According to r²SCAN, V<sub>Sc</sub><sup>0</sup> (8-fold site) in Sc<sub>3</sub>HfCo<sub>4</sub> [Pmmm, orthorhombic] (32-atom simulation cell) has a mean outward relaxation of the nearest neighbours around the defect of 0.098 Å and a maximum displacement of a host atom from its unrelaxed position of 0.163 Å.
At the r²SCAN level, V<sub>Sn</sub><sup>0</sup> (site 2 of 2) in Y<sub>8</sub>InSn<sub>5</sub> [I-4, tetragonal] (28-atom simulation cell) shows a mean outward relaxation of the nearest neighbours around the defect of 0.048 Å and a maximum displacement of a host atom from its unrelaxed position of 0.167 Å.
At the r²SCAN level, Ni<sub>Ir</sub><sup>0</sup> in IrNi<sub>5</sub> [P-62m, hexagonal] (36-atom simulation cell) shows a mean outward relaxation of the nearest neighbours around the defect of -0.024 Å and a maximum displacement of a host atom from its unrelaxed position of 0.025 Å.
According to r²SCAN, V<sub>Ga</sub><sup>0</sup> in BaSrPd<sub>2</sub>Ga<sub>2</sub> [P-3m1, trigonal] (24-atom simulation cell) has a mean outward relaxation of the nearest neighbours around the defect of 0.169 Å and a maximum displacement of a host atom from its unrelaxed position of 0.171 Å.
At the r²SCAN level, V<sub>P</sub><sup>0</sup> in SrPd<sub>2</sub>GeP [I4mm, tetragonal] (25-atom simulation cell) shows a mean outward relaxation of the nearest neighbours around the defect of 0.384 Å and a maximum displacement of a host atom from its unrelaxed position of 0.472 Å.
According to r²SCAN, V<sub>Zr</sub><sup>0</sup> in ScHf<sub>2</sub>ZrN<sub>4</sub> [P2/m, monoclinic] (32-atom simulation cell) has a mean outward relaxation of the nearest neighbours around the defect of 0.077 Å and a maximum displacement of a host atom from its unrelaxed position of 0.085 Å.
At the r²SCAN level, neutral vanadium on the zinc site in VPd<sub>9</sub>Zn<sub>2</sub> [P4/mmm, tetragonal] (48-atom simulation cell) shows a mean outward relaxation of the nearest neighbours around the defect of -0.033 Å and a maximum displacement of a host atom from its unrelaxed position of 0.045 Å.
At the r²SCAN level, a neutral Pt-on-Si antisite in PtSiSb [Pbca] (24-atom cell) shows a mean outward relaxation of the nearest neighbours around the defect of 0.132 Å and a maximum displacement of a host atom from its unrelaxed position of 0.265 Å.
According to r²SCAN, V<sub>Sc</sub><sup>0</sup> (14-fold site) in Sc<sub>4</sub>Rh<sub>2</sub>PtGa [R-3m, rhombohedral] (32-atom simulation cell) has a mean outward relaxation of the nearest neighbours around the defect of -0.259 Å and a maximum displacement of a host atom from its unrelaxed position of 2.792 Å.
At the r²SCAN level, V<sub>Si</sub><sup>0</sup> in Zn<sub>2</sub>SnSi<sub>2</sub>O<sub>8</sub> [C2/m, monoclinic] (26-atom simulation cell) shows a mean outward relaxation of the nearest neighbours around the defect of 0.257 Å and a maximum displacement of a host atom from its unrelaxed position of 0.361 Å.
At the r²SCAN level, V<sub>Pd</sub><sup>0</sup> (11-fold site) in SrPd<sub>6</sub>Sb<sub>4</sub> [P-6m2, hexagonal] (33-atom simulation cell) shows a mean outward relaxation of the nearest neighbours around the defect of -0.018 Å and a maximum displacement of a host atom from its unrelaxed position of 0.151 Å.
According to HSE06, Vac<sub>F</sub><sup>0</sup> (3-fold site) in V<sub>2</sub>OF<sub>4</sub> [P-1, triclinic] (28-atom simulation cell) has a mean outward relaxation of the nearest neighbours around the defect of 0.096 Å and a maximum displacement of a host atom from its unrelaxed position of 0.450 Å.
According to r2SCAN+rVV10, a neutral S vacancy (site 1 of 3) in NbW3S3Se5 [P3m1] (36-atom cell) has a mean outward relaxation of the nearest neighbours around the defect of -0.012 Å and a maximum displacement of a host atom from its unrelaxed position of 0.046 Å.
At the r²SCAN level, V<sub>Pt</sub><sup>0</sup> in Pt<sub>3</sub>Cu<sub>5</sub> [R-3m, rhombohedral] (32-atom simulation cell) shows a mean outward relaxation of the nearest neighbours around the defect of -0.055 Å and a maximum displacement of a host atom from its unrelaxed position of 0.065 Å.
According to r²SCAN, a neutral Y-on-Sc antisite in Mg2Y3Sc [P4/mmm] (54-atom cell) (remark: doubtful: the result may have an error that comes from the set-up or the analysis) has a mean outward relaxation of the nearest neighbours around the defect of 0.045 Å.
According to r²SCAN, Ru<sub>Cu</sub><sup>0</sup> in Ba<sub>3</sub>RuCu<sub>2</sub>O<sub>9</sub> [P-3m1, trigonal] (30-atom simulation cell) has a mean outward relaxation of the nearest neighbours around the defect of -0.083 Å and a maximum displacement of a host atom from its unrelaxed position of 0.152 Å.